Relaxed structures from a DFT study of interstitial O near the interface of monoclinic HfO2(001) on amorphous SiO2

They can include metastable forms and reference structures, such as a clean host or a free molecule. Learned potentials proposed many of the starting structures, and made any amorphous part.

A periodic cell (Hf50O179Si39), relaxed in r2SCAN:
268
Lattice="11.4649 0 0 0.1224 11.5557 0 0 0 26.6217" pbc="T T T"
O 0.523 4.083 0.034
O 10.47 1.845 0.085
O 2.869 8.643 0.078
O 7.921 8.858 0.113
O 3.427 11.315 0.081
O 1.167 6.727 0.197
O 6.103 4.162 0.283
O 2.75 2.291 0.492
O 9.638 5.284 0.546
O 0.571 9.305 0.498
O 7.432 0.262 0.604
O 5.452 7.014 0.73
Hf 5.657 11.413 0.675
Hf 3.543 6.78 0.919
Hf 9.975 9.022 0.967
Hf 0.754 2.235 1.208
Hf 7.717 4.502 1.214
Hf 9.099 0.8 1.389
Hf 4.689 3.191 1.371
Hf 2.385 10.096 1.542
Hf 0.116 5.583 1.577
O 3.578 4.905 1.734
Hf 6.802 7.998 1.671
O 1.165 0.314 1.762
O 8.277 2.701 1.787
O 5.824 9.734 1.874
O 10.612 7.359 1.988
O 5.444 1.449 2.347
O 7.723 6.169 2.445
O 10.103 10.697 2.383
O 0.887 3.772 2.529
O 3.265 8.35 2.553
O 10.786 1.751 2.726
O 8.592 8.675 2.709
O 6.265 4.028 2.805
O 1.644 6.272 2.828
O 3.827 10.967 2.774
O 3.514 2.856 3.216
O 10.312 5.125 3.231
O 8.114 0.569 3.27
O 1.221 9.738 3.262
O 5.862 7.584 3.482
Hf 0.187 0.006 3.641
Hf 7.112 2.303 3.674
Hf 2.594 4.622 3.691
Hf 9.47 6.975 3.696
Hf 4.807 9.354 3.741
Hf 3.944 1.058 4.021
Hf 10.83 3.359 4.142
Hf 1.749 7.935 4.122
Hf 8.638 10.31 4.084
Hf 6.29 5.691 4.159
O 1.907 0.792 4.397
O 6.626 10.038 4.444
O 8.824 3.044 4.492
O 4.294 5.392 4.465
O 11.201 7.567 4.551
O 5.836 1.321 5.022
O 10.521 10.555 5.032
O 1.281 3.641 5.087
O 8.193 5.935 5.099
O 3.621 8.253 5.149
O 11.12 1.474 5.327
O 8.917 8.395 5.349
O 4.345 10.728 5.344
O 6.569 3.788 5.378
O 2.041 6.081 5.418
O 3.563 2.047 5.895
O 1.335 8.976 5.915
O 8.253 11.306 5.917
O 10.468 4.385 5.95
O 5.926 6.594 6.038
Hf 1.56 1.737 6.28
Hf 8.447 4.061 6.337
Hf 10.818 8.634 6.32
Hf 6.25 10.968 6.29
Hf 3.902 6.348 6.38
Hf 9.875 0.432 6.7
Hf 5.279 2.755 6.716
Hf 3.08 9.649 6.74
Hf 0.75 5.056 6.77
Hf 7.669 7.353 6.768
O 2.106 11.443 7.03
O 8.94 2.249 7.127
O 4.323 4.53 7.139
O 6.69 9.133 7.095
O 11.297 6.862 7.211
O 10.849 10.288 7.628
O 6.179 1.05 7.651
O 1.616 3.355 7.694
O 8.541 5.658 7.751
O 3.974 7.95 7.756
O 0.068 1.296 7.942
O 4.752 10.517 7.93
O 6.977 3.628 7.995
O 9.325 8.206 7.99
O 2.406 5.91 8.061
O 8.795 0.101 8.516
O 4.241 2.426 8.535
O 1.983 9.293 8.517
O 11.117 4.711 8.607
O 6.624 7.033 8.656
Hf 7.883 1.892 8.908
Hf 5.627 8.807 8.935
Hf 1.064 11.117 8.868
Hf 3.257 4.191 9.006
Hf 10.213 6.516 9.007
Hf 4.683 0.599 9.283
Hf 9.355 9.848 9.325
Hf 0.131 2.901 9.378
Hf 7.031 5.212 9.426
Hf 2.451 7.536 9.456
O 2.686 0.242 9.657
O 7.373 9.497 9.738
O 9.59 2.474 9.88
O 5.031 4.878 9.85
O 0.477 7.103 9.928
O 6.582 0.842 10.25
O 11.232 10.119 10.184
O 1.985 3.127 10.276
O 8.92 5.449 10.396
O 4.375 7.731 10.378
O 0.426 0.983 10.527
O 5.125 10.22 10.513
O 7.312 3.322 10.56
O 9.633 7.963 10.638
O 2.752 5.579 10.704
O 4.307 1.612 11.066
O 2.068 8.795 11.14
O 8.95 10.93 11.135
O 11.21 3.857 11.265
O 6.642 6.162 11.431
Hf 2.286 1.234 11.508
Hf 9.186 3.65 11.629
Hf 4.628 5.912 11.625
Hf 7.047 10.418 11.613
Hf 0.099 8.255 11.71
Hf 6.118 2.18 11.801
Hf 10.737 11.537 11.818
Hf 3.817 9.472 11.898
Hf 8.432 7.043 12.069
Hf 1.411 4.65 12.252
O 3.002 11.152 12.334
O 7.505 8.717 12.436
O 5.006 3.842 12.493
O 1.383 6.835 12.691
O 11.024 9.852 12.702
O 9.635 1.656 12.786
O 2.538 2.883 12.82
O 7.21 0.63 12.877
O 9.006 5.139 13.019
O 3.945 7.746 13.017
O 0.693 0.68 13.125
O 7.606 3.037 13.071
O 10.361 7.163 13.05
O 5.444 10.487 13.078
O 3.346 5.425 13.306
Si 3.982 3.083 13.534
O 4.785 1.578 13.597
Si 8.249 1.663 13.646
O 11.265 4.787 13.585
Si 2.699 6.881 13.658
Si 9.987 5.894 14.146
Si 5.032 0.031 14.233
O 1.093 4.676 14.259
O 1.597 9.84 14.284
Si 0.854 11.324 14.45
O 8.598 6.853 14.649
O 10.804 11.079 15.036
O 3.85 3.454 15.06
O 2.317 7.438 15.133
O 3.927 11.018 15.074
O 8.214 1.636 15.27
O 6.14 0.216 15.385
Si 1.609 8.828 15.569
O 1.546 0.451 15.699
O 10.36 5.403 15.689
O 8.965 9.247 15.759
Si 8.443 7.721 16.004
O 11.517 8.691 15.989
Si 10.407 9.894 16.073
Si 6.894 1.36 16.225
Si 2.914 11.15 16.308
O 6 2.715 16.405
Si 4.604 3.561 16.47
O 6.91 7.742 16.475
O 4.789 5.146 16.709
O 2.434 9.641 16.718
Si 10.386 5.896 17.228
O 9.267 7.074 17.259
O 10.424 10.537 17.539
O 3.462 0.347 17.556
O 3.566 2.989 17.56
O 0.374 6.508 17.587
O 7.223 0.775 17.695
O 4.675 7.678 17.662
Si 6.181 8.286 17.807
O 6.416 9.874 17.836
Si 4.333 6.106 17.933
O 2.787 5.944 18.294
Si 3.133 1.693 18.405
O 10.119 4.767 18.397
Si 7.094 11.066 18.703
O 1.563 1.685 18.763
Si 1.357 6.389 18.857
Si 10.156 10.666 19.115
O 5.226 5.581 19.173
O 6.745 7.72 19.232
O 8.544 10.7 19.349
O 10.776 0.447 19.627
O 1.472 7.8 19.615
O 4.057 1.706 19.713
Si 10.833 4.454 19.85
O 0.755 5.291 19.881
O 10.844 9.419 19.893
O 6.005 11.335 19.866
Si 0.477 1.511 19.96
O 11.171 2.908 20.111
Si 6.272 6.416 20.065
O 7.537 5.493 20.394
Si 0.824 8.975 20.488
O 1.896 10.202 20.48
Si 4.913 0.765 20.699
O 9.912 4.88 21.115
O 1.303 1.058 21.302
O 5.964 1.694 21.493
O 5.49 6.78 21.451
Si 2.294 11.271 21.648
O 3.906 11.553 21.611
Si 8.416 5.029 21.667
O 5.258 4.16 21.951
O 0.616 8.513 22.032
O 7.796 3.61 22.223
Si 6.296 2.989 22.38
Si 5.045 5.661 22.535
O 8.332 6.2 22.805
O 3.545 5.796 23.057
O 1.789 10.609 23.065
Si 0.785 9.344 23.409
O 5.989 5.789 23.847
O 6.04 2.462 23.899
O 10.808 9.832 23.933
Si 7.357 6.585 24.058
O 10.095 0.703 24.314
O 1.666 4.734 24.334
O 7.055 8.145 24.296
O 11.243 2.976 24.394
Si 3.195 5.178 24.525
O 8.284 10.369 24.47
O 3.504 1.412 24.57
O 1.331 8.382 24.585
O 10.644 5.472 24.755
Si 9.805 10.755 24.783
Si 4.776 2.421 24.884
O 4.09 3.873 24.899
Si 0.306 4.361 25.049
Si 11.071 1.606 25.188
Si 7.255 9.417 25.296
O 8.079 6.009 25.403
O 1.099 1.044 25.652
O 3.451 6.226 25.672
O 5.93 10.221 25.699
Si 9.652 6.199 25.798
Si 2.731 1.079 25.962
O 10.106 7.713 25.995
Si 1.369 8.21 26.185
O 5.183 1.827 26.357
O 9.963 10.762 26.402

A periodic cell (Hf50O179Si39), relaxed in r2SCAN:
268
Lattice="11.4649 0 0 0.1224 11.5557 0 0 0 26.6217" pbc="T T T"
O 0.526 4.076 0.046
O 10.488 1.831 0.099
O 2.875 8.639 0.086
O 7.932 8.84 0.118
O 3.444 11.316 0.087
O 1.167 6.726 0.194
O 6.142 4.162 0.299
O 2.773 2.289 0.51
O 9.637 5.291 0.531
O 0.582 9.303 0.507
O 7.446 0.249 0.625
Hf 5.67 11.403 0.696
O 5.455 7.008 0.756
Hf 3.544 6.777 0.942
Hf 9.991 9.011 0.976
Hf 0.775 2.227 1.217
Hf 7.751 4.487 1.238
Hf 9.12 0.781 1.399
Hf 4.72 3.191 1.385
Hf 2.401 10.093 1.546
Hf 0.128 5.579 1.578
O 3.6 4.894 1.74
Hf 6.821 7.983 1.682
O 1.182 0.305 1.769
O 8.303 2.682 1.805
O 5.855 9.723 1.893
O 10.625 7.348 2
O 5.47 1.442 2.364
O 10.127 10.683 2.398
O 0.91 3.767 2.537
O 7.745 6.158 2.465
O 3.288 8.349 2.563
O 10.81 1.741 2.738
O 8.612 8.662 2.729
O 6.291 4.017 2.82
O 1.671 6.271 2.814
O 3.857 10.962 2.772
O 3.547 2.853 3.234
O 10.328 5.111 3.235
O 8.14 0.551 3.287
O 1.247 9.732 3.275
O 5.89 7.576 3.501
Hf 7.143 2.289 3.684
Hf 2.615 4.617 3.693
Hf 9.492 6.963 3.716
Hf 4.834 9.344 3.748
Hf 0.33 11.552 3.653
Hf 3.972 1.048 4.026
Hf 1.768 7.925 4.127
Hf 8.666 10.295 4.1
Hf 10.858 3.346 4.153
Hf 6.319 5.682 4.175
O 1.935 0.786 4.395
O 8.854 3.028 4.505
O 4.319 5.397 4.462
O 6.653 10.022 4.461
O 11.224 7.556 4.562
O 5.868 1.305 5.035
O 10.547 10.541 5.046
O 1.309 3.627 5.092
O 8.223 5.918 5.121
O 3.647 8.239 5.159
O 11.146 1.457 5.339
O 6.601 3.771 5.38
O 2.057 6.067 5.406
O 8.948 8.377 5.386
O 4.37 10.715 5.351
O 3.596 2.022 5.906
O 1.363 8.948 5.931
O 8.279 11.287 5.935
O 10.497 4.362 5.968
O 5.957 6.579 6.061
Hf 1.592 1.722 6.279
Hf 6.279 10.943 6.303
Hf 8.479 4.042 6.35
Hf 3.924 6.351 6.369
Hf 10.849 8.605 6.352
Hf 9.901 0.405 6.713
Hf 5.327 2.725 6.706
Hf 3.106 9.642 6.747
Hf 0.775 5.048 6.783
Hf 7.699 7.336 6.802
O 2.119 11.425 7.028
O 8.966 2.222 7.139
O 4.36 4.509 7.102
O 6.719 9.114 7.112
O 11.299 6.831 7.229
O 10.876 10.265 7.645
O 6.22 1.026 7.663
O 1.648 3.332 7.695
O 8.577 5.635 7.778
O 4.005 7.941 7.772
O 4.778 10.501 7.943
O 0.093 1.278 7.954
O 7.012 3.612 7.989
O 2.447 5.906 8.021
O 9.351 8.181 8.06
O 8.831 0.073 8.542
O 4.295 2.413 8.534
O 2.01 9.291 8.52
O 11.16 4.686 8.641
O 6.679 7.032 8.698
Hf 7.897 1.862 8.914
Hf 3.352 4.195 8.937
Hf 1.08 11.099 8.882
Hf 5.665 8.798 8.964
Hf 10.222 6.491 9.077
Hf 4.698 0.575 9.294
Hf 0.155 2.86 9.361
Hf 7.094 5.189 9.441
Hf 2.497 7.544 9.446
Hf 9.372 9.828 9.376
O 2.694 0.265 9.637
O 5.101 4.905 9.82
O 7.386 9.53 9.75
O 9.637 2.438 9.876
O 0.526 7.086 9.897
O 11.256 10.109 10.207
O 6.586 0.812 10.27
O 2.02 3.176 10.265
O 8.964 5.359 10.424
O 4.429 7.726 10.402
O 7.32 3.274 10.532
O 0.454 0.972 10.558
O 2.852 5.567 10.587
O 5.117 10.188 10.555
O 9.695 7.876 10.776
O 4.303 1.595 11.06
O 2.109 8.774 11.128
O 8.968 10.913 11.181
O 11.264 3.849 11.315
Hf 2.321 1.155 11.543
O 6.717 6.112 11.536
Hf 9.198 3.597 11.594
Hf 7.032 10.455 11.63
Hf 4.697 5.923 11.655
Hf 0.136 8.186 11.722
Hf 6.101 2.177 11.816
Hf 1.588 4.556 11.883
Hf 10.767 11.486 11.859
Hf 3.854 9.345 11.969
O 2.98 11.047 12.283
O 5.046 3.882 12.436
Hf 8.395 7.025 12.38
O 7.482 8.734 12.398
O 1.452 6.706 12.472
O 11.057 9.781 12.716
O 9.634 1.623 12.797
O 2.516 2.874 12.791
O 7.195 0.66 12.9
O 7.622 3.068 13.038
O 3.876 7.481 12.97
O 9.459 4.87 13.111
O 5.412 10.534 13.123
O 0.695 0.689 13.164
O 3.287 5.185 13.232
O 10.512 7.063 13.257
Si 3.932 3.287 13.51
O 4.775 1.687 13.564
Si 8.249 1.696 13.652
Si 2.524 6.629 13.743
O 0.563 4.758 13.795
Si 10.564 5.606 14.027
Si 4.996 0.15 14.225
O 1.618 9.944 14.315
O 8.099 6.872 14.37
Si 0.819 11.375 14.519
O 1.315 5.683 14.706
O 10.764 11.055 15.048
O 3.848 3.477 15.079
O 2.498 7.614 15.076
O 3.847 11.233 15.058
O 8.196 1.695 15.274
O 6.097 0.309 15.393
O 9.01 9.077 15.493
O 10.324 5.278 15.587
Si 1.685 8.908 15.568
O 1.45 0.525 15.791
Si 8.249 7.653 15.761
O 0.131 8.694 15.975
Si 10.371 9.777 15.989
Si 6.872 1.437 16.232
Si 2.882 11.271 16.335
O 6.011 2.814 16.426
O 6.792 7.878 16.4
Si 4.608 3.646 16.478
O 4.765 5.243 16.684
O 2.474 9.739 16.733
O 9.049 6.907 16.99
Si 10.243 5.829 17.11
O 0.163 6.535 17.547
O 10.18 10.316 17.486
O 3.444 0.464 17.579
O 3.58 3.104 17.591
O 7.191 0.837 17.698
O 4.596 7.765 17.655
Si 6.116 8.349 17.776
Si 4.223 6.198 17.886
O 6.374 9.932 17.856
O 2.648 6.039 18.12
O 9.996 4.695 18.278
Si 3.111 1.812 18.421
O 1.532 1.828 18.733
Si 7.042 11.133 18.71
Si 1.214 6.378 18.756
Si 10.07 10.629 19.052
O 5.033 5.663 19.183
O 6.685 7.715 19.175
O 10.793 0.409 19.372
O 8.481 10.777 19.387
O 1.308 7.741 19.601
Si 10.726 4.402 19.73
O 0.68 5.189 19.719
O 3.997 1.808 19.755
O 5.93 11.411 19.848
Si 0.403 1.508 19.854
O 10.749 9.435 19.917
O 11.008 2.852 20.046
Si 6.167 6.439 20.026
O 7.411 5.47 20.327
O 1.833 10.139 20.45
Si 0.726 8.943 20.481
Si 4.833 0.812 20.703
O 9.827 4.907 20.982
O 1.185 1.01 21.205
O 5.454 6.81 21.448
O 5.881 1.696 21.547
O 3.687 0.008 21.561
Si 8.344 5.039 21.576
Si 2.204 11.248 21.586
O 5.23 4.183 21.967
O 0.55 8.49 22.034
O 7.765 3.616 22.166
Si 6.267 3.007 22.385
Si 5.029 5.691 22.539
O 8.293 6.216 22.713
O 1.716 10.613 23.022
O 3.537 5.814 23.085
Si 0.746 9.333 23.4
O 5.988 5.825 23.838
O 6.07 2.502 23.922
O 10.773 9.805 23.95
Si 7.373 6.604 24.007
O 10.119 0.692 24.327
O 7.084 8.164 24.275
O 11.241 2.974 24.407
O 1.693 4.697 24.356
Si 3.21 5.179 24.549
O 8.272 10.401 24.5
O 3.535 1.426 24.585
O 1.334 8.399 24.584
O 10.684 5.484 24.753
Si 9.801 10.756 24.801
Si 4.806 2.435 24.906
O 4.121 3.888 24.936
Si 0.321 4.354 25.059
Si 11.088 1.602 25.199
O 8.119 6.018 25.329
Si 7.261 9.414 25.306
O 1.123 1.055 25.661
O 3.451 6.233 25.693
O 5.93 10.202 25.726
Si 9.669 6.205 25.779
Si 2.757 1.085 25.971
O 10.126 7.715 26.001
Si 1.376 8.21 26.184
O 5.211 1.829 26.376
O 9.969 10.759 26.42

A periodic cell (Hf50O179Si39, charge +1, net moment 1 μB), relaxed in r2SCAN:
268
Lattice="11.4649 0 0 0.1224 11.5557 0 0 0 26.6217" pbc="T T T"
O 0.519 4.08 0.035
O 10.467 1.842 0.083
O 2.871 8.641 0.077
O 7.923 8.861 0.113
O 3.424 11.314 0.081
O 1.17 6.725 0.203
O 6.095 4.158 0.281
O 2.751 2.289 0.495
O 0.574 9.303 0.496
O 7.432 0.262 0.605
O 9.64 5.284 0.554
O 5.46 7.007 0.732
Hf 5.658 11.411 0.661
Hf 3.549 6.78 0.913
Hf 9.978 9.023 0.96
Hf 0.754 2.236 1.202
Hf 7.712 4.506 1.206
Hf 9.1 0.802 1.382
Hf 4.683 3.19 1.364
Hf 2.384 10.096 1.534
Hf 0.117 5.583 1.573
O 3.575 4.907 1.739
Hf 6.806 8.002 1.666
O 1.163 0.314 1.763
O 8.273 2.704 1.786
O 5.82 9.734 1.872
O 10.616 7.361 1.993
O 5.445 1.454 2.351
O 7.727 6.171 2.447
O 10.103 10.701 2.385
O 0.889 3.773 2.532
O 3.265 8.353 2.555
O 10.786 1.755 2.727
O 8.594 8.679 2.71
O 6.265 4.036 2.803
O 1.64 6.274 2.836
O 3.824 10.97 2.774
O 3.513 2.857 3.218
O 10.316 5.127 3.239
O 8.115 0.573 3.271
O 1.22 9.739 3.263
O 5.865 7.588 3.484
Hf 0.188 0.006 3.633
Hf 7.112 2.306 3.661
Hf 2.596 4.625 3.684
Hf 9.473 6.977 3.689
Hf 4.807 9.355 3.731
Hf 3.946 1.059 4.011
Hf 10.833 3.361 4.137
Hf 1.748 7.938 4.114
Hf 8.64 10.314 4.074
Hf 6.293 5.696 4.15
O 1.907 0.796 4.399
O 6.627 10.043 4.443
O 8.827 3.049 4.493
O 4.295 5.4 4.467
O 11.201 7.571 4.556
O 5.837 1.323 5.024
O 10.52 10.555 5.034
O 1.283 3.642 5.096
O 8.194 5.936 5.104
O 3.621 8.253 5.15
O 11.12 1.476 5.329
O 4.344 10.729 5.342
O 6.568 3.789 5.374
O 2.039 6.081 5.425
O 8.916 8.397 5.351
O 3.564 2.052 5.895
O 1.338 8.981 5.919
O 8.254 11.311 5.919
O 10.474 4.386 5.96
O 5.931 6.598 6.042
Hf 1.564 1.743 6.269
Hf 8.452 4.066 6.323
Hf 10.82 8.64 6.311
Hf 6.253 10.973 6.277
Hf 3.906 6.361 6.366
Hf 9.875 0.437 6.688
Hf 5.285 2.756 6.697
Hf 3.082 9.659 6.727
Hf 0.756 5.057 6.767
Hf 7.674 7.358 6.759
O 2.103 11.451 7.032
O 8.94 2.253 7.129
O 4.327 4.535 7.135
O 6.69 9.135 7.093
O 11.301 6.862 7.216
O 10.851 10.299 7.63
O 6.183 1.06 7.652
O 1.623 3.356 7.716
O 8.548 5.661 7.758
O 3.975 7.963 7.757
O 4.755 10.527 7.927
O 0.064 1.311 7.95
O 6.976 3.636 7.988
O 9.332 8.213 7.993
O 2.415 5.92 8.062
O 8.799 0.109 8.519
O 4.239 2.431 8.534
O 1.987 9.308 8.519
O 11.122 4.711 8.63
O 6.632 7.038 8.665
Hf 7.877 1.893 8.892
Hf 5.635 8.813 8.922
Hf 1.061 11.127 8.858
Hf 3.276 4.2 8.969
Hf 10.223 6.523 8.997
Hf 4.685 0.602 9.271
Hf 9.363 9.859 9.315
Hf 0.116 2.895 9.376
Hf 7.041 5.211 9.402
Hf 2.461 7.561 9.436
O 2.683 0.258 9.657
O 7.381 9.507 9.73
O 5.038 4.895 9.848
O 9.587 2.49 9.885
O 0.492 7.107 9.929
O 6.578 0.838 10.249
O 11.239 10.126 10.186
O 1.96 3.207 10.331
O 8.918 5.451 10.41
O 4.383 7.728 10.38
O 0.432 0.998 10.532
O 7.298 3.321 10.548
O 5.126 10.222 10.507
O 9.65 7.958 10.642
O 2.769 5.58 10.69
O 4.301 1.619 11.063
O 2.083 8.799 11.145
O 8.955 10.936 11.133
O 11.204 3.85 11.327
Hf 2.297 1.198 11.515
O 6.652 6.15 11.45
Hf 9.156 3.65 11.618
Hf 4.659 5.907 11.627
Hf 7.053 10.426 11.6
Hf 0.115 8.261 11.709
Hf 6.113 2.175 11.793
Hf 10.738 11.54 11.819
Hf 3.845 9.455 11.895
Hf 8.438 7.047 12.042
Hf 1.517 4.586 12.064
O 3.016 11.131 12.338
O 7.509 8.709 12.407
O 5.003 3.848 12.506
O 1.391 6.834 12.666
O 11.019 9.849 12.697
O 9.636 1.666 12.791
O 2.551 2.867 12.812
O 7.21 0.638 12.869
O 3.983 7.704 13.004
O 0.702 0.663 13.126
O 7.603 3.043 13.056
O 9.059 5.113 13.06
O 10.343 7.176 13.095
O 5.456 10.476 13.075
O 3.264 5.39 13.3
Si 3.992 3.067 13.545
O 4.787 1.566 13.597
Si 8.245 1.67 13.645
O 11.449 5.003 13.555
Si 2.704 6.886 13.624
Si 5.04 0.015 14.237
O 0.917 4.376 14.245
Si 9.89 5.97 14.199
O 1.595 9.811 14.271
Si 0.855 11.296 14.447
O 8.528 6.863 14.683
O 10.805 11.057 15.033
O 3.832 3.449 15.063
O 2.299 7.406 15.105
O 3.934 10.997 15.072
O 8.206 1.65 15.266
O 6.152 0.207 15.379
Si 1.603 8.804 15.561
O 1.552 0.423 15.69
O 10.354 5.39 15.667
O 8.959 9.242 15.785
Si 8.409 7.735 16.049
O 11.51 8.668 15.979
Si 10.411 9.882 16.084
Si 6.889 1.359 16.227
Si 2.919 11.125 16.308
O 5.984 2.708 16.394
Si 4.589 3.55 16.479
O 6.882 7.751 16.51
O 4.775 5.135 16.719
O 2.438 9.611 16.702
Si 10.376 5.872 17.231
O 9.255 7.045 17.259
O 10.447 10.525 17.545
O 3.458 0.325 17.555
O 3.547 2.966 17.555
O 0.369 6.476 17.566
O 7.218 0.776 17.694
O 4.644 7.675 17.672
Si 6.139 8.301 17.835
O 6.377 9.888 17.837
Si 4.32 6.099 17.944
O 2.773 5.924 18.291
Si 3.12 1.67 18.408
O 10.111 4.736 18.384
Si 7.082 11.066 18.705
O 1.55 1.657 18.759
Si 1.344 6.376 18.853
Si 10.15 10.653 19.121
O 5.221 5.585 19.181
O 6.712 7.742 19.254
O 8.536 10.679 19.327
O 10.76 0.435 19.636
O 1.45 7.792 19.597
O 4.048 1.692 19.711
Si 10.822 4.435 19.85
O 0.737 5.281 19.873
O 10.83 9.405 19.9
O 6.007 11.337 19.876
Si 0.469 1.493 19.964
O 11.168 2.894 20.109
Si 6.258 6.426 20.081
O 7.532 5.512 20.398
Si 0.814 8.961 20.489
O 1.886 10.187 20.478
Si 4.904 0.758 20.707
O 9.9 4.872 21.105
O 1.297 1.044 21.302
O 5.947 1.693 21.5
O 5.478 6.784 21.465
Si 2.287 11.255 21.648
O 3.898 11.539 21.611
Si 8.406 5.027 21.668
O 5.252 4.162 21.953
O 0.614 8.494 22.031
O 7.788 3.606 22.213
Si 6.288 2.989 22.38
Si 5.038 5.659 22.544
O 8.33 6.188 22.817
O 3.537 5.792 23.062
O 1.784 10.594 23.064
Si 0.782 9.328 23.407
O 6.04 2.466 23.902
O 5.982 5.783 23.856
O 10.806 9.817 23.935
Si 7.353 6.575 24.066
O 10.1 0.695 24.309
O 1.659 4.733 24.338
O 7.056 8.137 24.3
O 11.237 2.973 24.393
Si 3.189 5.173 24.528
O 8.284 10.367 24.468
O 3.504 1.407 24.569
O 1.33 8.368 24.585
O 10.637 5.469 24.758
Si 9.806 10.749 24.778
Si 4.774 2.419 24.882
O 4.082 3.868 24.909
Si 0.299 4.357 25.048
Si 11.069 1.603 25.184
Si 7.257 9.413 25.291
O 8.073 6.003 25.417
O 1.097 1.048 25.658
O 3.45 6.223 25.674
O 5.93 10.216 25.697
Si 9.648 6.195 25.802
Si 2.731 1.078 25.96
O 10.105 7.708 26.001
Si 1.372 8.206 26.184
O 5.181 1.822 26.357
O 9.963 10.761 26.4
